When WNi<sub>4</sub>/GaP(001) is calculated with DFT (r2SCAN), the interface energy is 0.37 J/m². When Pb(111) in contact with Pd<sub>2</sub>Si(11−21) is calculated with r2SCAN+rVV10, the work of separation is 1.49 J/m², the work of adhesion (at most twice the metal's surface energy) is 0.93 J/m², the contact angle is 0 degrees and the spacing is 2.13 Å. We ran r2SCAN+rVV10 with HSE06 band edges on a bilayer with In2Se3-tet on top of ZnPS<sub>3</sub> (remark: this method failed a lab check: barrier for holes) and found that its hole barrier from the lower sheet into the upper is -1.274 eV. We ran r2SCAN+rVV10 with HSE06 band edges on trigonal BaSb<sub>2</sub>O<sub>6</sub>(11-20)/rhombohedral La<sub>4</sub>Ti<sub>3</sub>O<sub>12</sub>(0001) and found that its valence offset (film less substrate) is -0.43 eV and its conduction offset (film less substrate) is -0.06 eV.